Simulation summary

Sn$_{2}$GeO$_{6}$ (space group Pbcn, no. 60) / hybrid DFT (HSE06) / calculated E$_{g}$: 3.18 eV
MgTiON (space group P4/nmm, no. 129) / DFT (r2SCAN) / calculated E$_{g}$: 0.00 eV
BaSr$_{2}$Fe$_{2}$N$_{4}$ (space group P-1, no. 2) / DFT (r2SCAN) / calculated E$_{g}$: 0.67 eV
Ba$_{4}$Ge$_{3}$O$_{10}$ (space group C2/c, no. 15) / DFT (PBEsol) / calculated E$_{g}$: 3.68 eV